Computed values

When InBrCl2 (space group P42/mnm) is calculated with HSE06, the calculated Eg^dir is 3.09 eV and the calculated band gap in the presence of spin-orbit coupling is 3.08 eV.
When Th4Ge3Bi (space group Pmmm) is calculated with r2SCAN+rVV10, the modulus of elasticity in shear is 49 GPa and the Young's modulus of elasticity is 125 GPa.
We ran an estimate of Ce³⁺'s light (r2SCAN+U ΔSCF and a learned potential's force constants) on monoclinic Al1 B2 O6 Y1 (space group C2/c) and found that its estimated Stokes shift for trivalent cerium is 0.20 eV and its estimated PL linewidth of each Ce(III) doublet component at T = 300 K is 193 meV.
When orthorhombic Pd1 Ta11 (space group Cmmm) is calculated with r²SCAN, the average volume per atom is 18.0 Å^3/atom.
When orthorhombic Mo3 Re2 Si16 W3 (space group Pmmm) is calculated with r²SCAN, the theoretical density is 8.65 g cm⁻³, the energy relative to competing phases is 33 meV atom⁻¹, the atomisation energy per atom is 5.80 eV/atom and the Fermi-level density of states is 0.22 per eV per atom.
We ran HSE06 on monoclinic As1 Ru1 Te1 (space group P2₁/c) and found that its calculated Eg^dir is 1.86 eV and its calculated band gap in the presence of spin-orbit coupling is 1.62 eV.
When cubic Mo2 O9 Tl6 (space group Fm-3m) is calculated with r²SCAN, the magnetic moment per atom is 0.00 μ_B/atom.
We ran band alignment in G0W0 (on r2SCAN's bands) on the (01-12) surface of CdCN2 (space group R-3m) and found that its IP (G0W0, most stable surface) is 6.36 eV and its electron affinity χ at the G_0W_0 level is 2.14 eV.
We ran r²SCAN on the (1 1 0) tetragonal Ag1 Al2 Au1 Cu2 Ni1 surface (space group P4/nmm) (without spin polarization) and found that its surface energy per unit area is 1.28 J/m^2.
When orthorhombic ordered Ge₀.₁₂₅Si₀.₈₇₅ (space group Pmn2₁) is calculated with the study of doping limits (r2SCAN, against HSE06's band edges), the Fermi-level limit for hole doping, measured upward from the top of the valence band is -1.48 eV and the n-type doping limit below the conduction band minimum is -1.21 eV.
We ran r2SCANh on AuIn7Ga24P32 (space group P-42m) and found that its average volume per atom is 21.3 Å^3/atom.
When the (1 0 1) tetragonal Ag1 Al1 Cd2 O4 surface (space group I-42m) is calculated with r²SCAN (remark: may be polar), the surface energy per unit area is 1.18 J/m^2.
We ran RPBE on the (0001) surface of TaPt6Cu2 (space group P-31m) (slab: large) and found that its O adsorption energy (RPBE) is 2.26 eV, its ΔE_OH* (RPBE) is 1.12 eV and its DFT-RPBE adsorption energy of atomic oxygen minus that of OH is 1.15 eV.
We ran r²SCAN on rhombohedral C2 In2 Ta3 (space group R-3m) and found that its average volume per atom is 15.4 Å^3/atom.
When the (0001) trigonal Ge2 I24 Mn13 surface (space group P-3) (slab: large) is calculated with the study of adsorption in HSE06+D4 (starting from r2SCAN's structures), the ΔE_ads of H (HSE06-D4) is -0.37 eV.
When trigonal Bi2 C7 Ti9 (space group P-3m1) is calculated with r²SCAN, the magnetic moment per atom is 0.00 μ_B/atom.